PBEsol run on H at the (11-24)[1-100] symmetric tilt grain boundary in hcp Ru, 1.55 solute atoms per nm² (remark: the same calculation in r2SCAN missed its lab check) finished: segregation energy from its most stable site in bulk Ru (negative if bound) (most stable site) = -0.40 eV